Calculated properties

AgZrPd$_{2}$ (No. 194); r2SCAN; elastic stiffness coefficient c$_{33}$: 218.5 GPa; elastic stiffness coefficient c$_{44}$: 25.81 GPa; ν$_{H}$: 0.391; aggregate compressional wave velocity V$_{P}$: 4.517 km/s; polycrystalline shear wave velocity: 1.912 km/s; θ$_{D}$ from the mean sound velocity: 246.0 K
Fe9Al2Ge (P-3m1); HISS; average DOS within approximately ±0.4 eV of the Fermi level: 0.342 states/eV per atom; spin polarization near the Fermi level: -31.66 %; maximum atom-resolved spin moment: 3.011 μB
Cd$_{5}$Mg$_{2}$Se$_{2}$Te$_{5}$ (No. 160); r2SCAN; volume: 32.8 Å³ per atom
C$_{26}$H$_{10}$F$_{4}$S$_{4}$ (No. 14), at p = 1.5 GPa; rVV10 (remark: without LO-TO splitting); highest phonon wavenumber at q = 0 (without LO–TO splitting): 3171 cm^-1